{"formula": "KSrVSe4", "sg": "P21/m", "xc": "r2SCAN+rVV10 shifted to the HSE06 gap", "long-wavelength refractive index": 2.51, "ε_∞": 6.31, "n(589 nm)": 3.18, "Δn (long-wavelength limit)": 0.141, "589 nm birefringence": 0.613, "photon energy hν at the 1 per micron onset of direct absorption [eV]": 2.13}
{"formula": "orthorhombic Fe2RuSi", "sg": "Pmmm", "xc": "r²SCAN", "real part of the dielectric function at 633 nm": 2.8, "ε_2 at 633 nm": 31}
{"formula": "rhombohedral AgCoS2", "sg": "R-3m", "xc": "r²SCAN", "VB1–VB2 splitting [eV]": 0.00}
{"formula": "orthorhombic AgAsPd2", "sg": "Cmcm", "xc": "r²SCAN", "real part of the dielectric function at 633 nm": -3.9, "ε_2 at 633 nm": 17}
{"formula": "Ti3S4", "sg": "Cmmm", "xc": "r²SCAN", "d_NN(Ti–S) [Å]": 2.43}
{"formula": "hexagonal Ba2Ge3Zn6", "sg": "P-62m", "xc": "r²SCAN", "G [GPa]": 33.2, "elastic modulus [GPa]": 82.8, "Poisson's ratio (μ)": 0.25, "density ρ [g/cm^3]": 6.22, "bulk modulus under hydrostatic loading [GPa]": 54.1, "universal anisotropy index A^U": 0.22}
{"formula": "orthorhombic CrP", "sg": "Pnma", "xc": "r²SCAN", "average chromium spin moment with its induced spin polarisation included [μ_B]": 2.32}
{"formula": "La2Mg16Ga", "sg": "R3m", "xc": "r²SCAN", "d_NN(Mg–Ga) [Å]": 2.89, "minimum Mg–Mg interatomic distance [Å]": 2.95, "d_NN(La–Ga) [Å]": 3.31, "d_NN(La–Mg) [Å]": 3.60}